With DFT-r2SCAN, we obtain for lanthanum cobalt germanide (LaCoGe2) in Cmcm a Bader volume averaged over La sites of 21.6 Å3, a Bader volume averaged over Co sites of 14.5 Å3 and a Bader volume averaged over Ge sites of 20.8 Å3.
Calculations on Fe2(PO4)Cl in C2/c with r2SCAN+U shifted to the HSE06 gap yield a direct absorption onset at α = 1 μm⁻¹ of 3.69 eV, a theoretical E_onset − Eg of 0.09 eV, a direct absorption onset at α = 10 μm⁻¹ of 5.57 eV, an α at 589 nm (direct transitions only) of 0.00 per μm and an ideal solar conversion efficiency of a 0.5 micron thick PV cell without phonon-assisted absorption of 0.4 %.
With r2SCAN+U, we obtain for MnF3 in Pbam an EFG Vzz (Mn) of 4.30 ×10²¹ V/m², an EFG asymmetry parameter η at the Mn site of 0.95, a modulus of the manganese nuclear quadrupole coupling e²Qq/h of 34.3 MHz and a maximum manganese nuclear quadrupole resonance (NQR) frequency of 9.14 MHz.
With DFT-r2SCAN, we obtain for SrNiGe2Si in I4mm a distance between the nearest nickel and silicon atoms of 2.29 Å, a distance between the nearest nickel and germanium atoms of 2.41 Å and a distance between the nearest strontium and silicon atoms of 3.18 Å.
With r2SCAN shifted to the HSE06 gap, we obtain for Cs3RbHg2Sn2 in Pm a long-wavelength limit of the optical refractive index n∞ of 3.31, a high-frequency dielectric constant of 11.0, a n(589 nm) of 3.68, an optical anisotropy Δn in the long-wavelength limit of 0.820, a birefringence value (Δn) at λ = 589 nm of 1.805 and a direct absorption onset at α = 1 μm⁻¹ of 0.74 eV.
Calculations on RbAgPuBr6 in P-31c with r2SCAN+U yield a mean atomic volume of 38.9 Å³/atom.
With DFT-r2SCAN, we obtain for Ti4MoRh3 intermetallic in I4/mmm a modulus of the molybdenum nuclear quadrupole coupling e²Qq/h of 0.458 MHz and a maximum molybdenum nuclear quadrupole resonance (NQR) frequency of 0.137 MHz.
Calculations on KZnAsCl6 in P312 with r2SCAN+rVV10 shifted to the HSE06 gap yield a direct absorption onset at α = 1 μm⁻¹ of 4.42 eV, a theoretical E_onset − Eg of 0.01 eV, a direct absorption onset at α = 10 μm⁻¹ of 4.49 eV, an α at 589 nm (direct transitions only) of 0.00 per μm and an ideal solar conversion efficiency of a 0.5 micron thick PV cell without phonon-assisted absorption of 0.0 %.